Calculated properties

r²SCAN predicts that SrCu<sub>3</sub>Te<sub>3</sub> (R3m) has a net magnetic moment μ of 0.00 μB per atom.
r²SCAN predicts that Tc<sub>2</sub>RuSi<sub>2</sub> (I4/mmm) has a net magnetic moment μ of 0.00 μB per atom.
r²SCAN predicts that YNi<sub>2</sub>Sb<sub>2</sub> (P4/nmm) has a net magnetic moment μ of 0.00 μB per atom.
HSE06 gives CuZnGaTe3 (C2221) a net magnetic moment μ of 0.00 μB per atom.
r²SCAN+rVV10 gives Na<sub>2</sub>LiAlF<sub>6</sub> (Pnma) a net magnetic moment μ of 0.00 μB per atom.
r²SCAN+rVV10 predicts that Ruddlesden-Popper Ba<sub>2</sub>ZrS<sub>4</sub> has a net magnetic moment μ of 0.00 μB per atom.
PBEsol predicts that Li2V8Au3H7 (Cmme) has a net magnetic moment μ of 0.00 μB per atom.
r²SCAN predicts that lithium cyanamide (Li<sub>2</sub>CN<sub>2</sub>) (R-3m) has a net magnetic moment μ of 0.00 μB per atom.
HSE06 gives Ra2TiO4 (I4/mmm) a net magnetic moment μ of 0.00 μB per atom.
r²SCAN+rVV10 gives magnesium sulfide (MgS) (P6<sub>3</sub>/mmc) a net magnetic moment μ of 0.00 μB per atom.
r²SCAN gives PdAu (R-3m) a net magnetic moment μ of 0.00 μB per atom.
r²SCANh predicts that NaAlTe<sub>2</sub> (I4/mcm) has a net magnetic moment μ of 0.00 μB per atom.
PBEsol gives Sr<sub>2</sub>ScAsO<sub>6</sub> (R-3) a net magnetic moment μ of 0.00 μB per atom.
r²SCAN predicts that Ra<sub>2</sub>PdPt (P-3m1) has a net magnetic moment μ of 0.00 μB per atom.
r²SCAN gives CuZn<sub>2</sub>ScS<sub>4</sub> (R3m) a net magnetic moment μ of 0.00 μB per atom.
HSE06 gives scheelite-type BaWO4 (I41/a) a net magnetic moment μ of 0.00 μB per atom.
r²SCAN+rVV10 predicts that titanium nitride fluoride (TiNF) (P4/nmm) has a net magnetic moment μ of 0.00 μB per atom.
HSE06 gives Mg2NF (I41/amd) a net magnetic moment μ of 0.00 μB per atom.
r²SCAN predicts that K<sub>2</sub>BeTiO<sub>4</sub> (I-4) has a net magnetic moment μ of 0.00 μB per atom.
r²SCAN+rVV10 gives Bi2MgI2 (P-3m1) a net magnetic moment μ of 0.00 μB per atom.
r²SCAN+rVV10 gives LiInI<sub>2</sub> (P6<sub>3</sub>/mmc) a net magnetic moment μ of 0.00 μB per atom.
r²SCAN+rVV10 predicts that Li2HgSiTe4 (I-42m) has a net magnetic moment μ of 0.00 μB per atom.
optB86b-vdW predicts that ordered Ta<sub>0.5</sub>Nb<sub>0.5</sub>SeBr (Pmn2<sub>1</sub>) has a net magnetic moment μ of 0.00 μB per atom.
r²SCAN predicts that K<sub>2</sub>Sn<sub>2</sub>O<sub>3</sub> (I2<sub>1</sub>3) has a net magnetic moment μ of 0.00 μB per atom.